{"formula": "Ta2AlC MAX phase", "sg": "P63/mmc", "xc": "BLYP", "remark": "without LO-TO splitting", "highest phonon wavenumber at q = 0 (without LO–TO splitting) [cm⁻¹]": 617}
{"formula": "KV4O10", "sg": "Cmcm", "xc": "vdW-DF2", "remark": "without LO-TO splitting", "highest phonon wavenumber at q = 0 (without LO–TO splitting) [cm⁻¹]": 1001}